First-principles data

Cd2SSe (space group P-4m2), +1.5% biaxial strain in the (001) plane; RPBE; theoretical band gap 0.76 eV